r2SCAN run on Ag2Al2Se3S (C2) finished: volume = 23.7 Å³/atom
HSE06 run on Mg2Zn3O8H8Br6 (P-1) finished: calculated least direct gap = 2.38 eV, calculated band gap with spin-orbit coupling = 2.30 eV
r2SCAN run on B3GdO6 (Cc) finished: net magnetic moment = 0.00 μB/atom
r2SCAN+D4 run on Hg2Po3Ra (Cmcm) finished: formation energy = -0.58 eV/atom
Boltzmann equation in r2SCAN, with S's mass set to 79 run on cooperite (PtS), temperature: 300, mass of: S, mass: 79.0 finished: share of the lattice thermal conductivity that is tunnelling between modes at 300 K by the Boltzmann equation in r2SCAN, with one element's mass changed = 0.13 %, share of the heat-carrying phonons' scattering that is by four-phonon collisions at 300 K by the Boltzmann equation in r2SCAN, with one element's mass changed = 7.5 %, free path beyond which half of the heat is carried at 300 K by the Boltzmann equation in r2SCAN, with one element's mass changed = 224.6 nm, lattice thermal conductivity along a at 300 K by the Boltzmann equation in r2SCAN, with one element's mass changed = 53.67 W/(m K), lattice thermal conductivity along b at 300 K by the Boltzmann equation in r2SCAN, with one element's mass changed = 53.67 W/(m K), lattice thermal conductivity along c at 300 K by the Boltzmann equation in r2SCAN, with one element's mass changed = 51.01 W/(m K)
r2SCAN run on ordered CuIn0.5Al0.5Se1.5S0.5 (P1) finished: volume = 22.1 Å³/atom
PBEsol run on MoSi2-type ReSi2 finished: shear modulus = 131 GPa, Young's modulus = 333 GPa
Boltzmann equation in the hybrid HSE06+D3 run on ordered Mg0.5Cd0.5Cl2 (P2/m), temperature: 300 finished: mean lattice thermal conductivity at 300 K by the Boltzmann equation in HSE06 = 2.77 W/(m K), lattice thermal conductivity in its worst direction at 300 K by the Boltzmann equation in HSE06 = 1.03 W/(m K), ratio of the best direction's lattice thermal conductivity to the worst's at 300 K by the Boltzmann equation in HSE06 = 4.01, mean width of the phonons, as a share of their frequency, at 300 K by the Boltzmann equation in HSE06 = 4.14 %, share of the lattice thermal conductivity that is tunnelling between modes at 300 K by the Boltzmann equation in HSE06 = 6.64 %